Calculated properties

When rhombohedral C1 Cr1 N1 Ti1 in R3m is calculated with optB88-vdW, the magnetic moment is 0.43 μB/atom.

We ran PBEsol on rhombohedral Ag1 O3 P1 in R3m (remark: doubtful: the cell is unstable against strain in DFT) and found that its C11 is 50.35 GPa, its C12 is 37.28 GPa, its C13 is 3.39 GPa, its C33 is 23.53 GPa and its C44 is -5.45 GPa.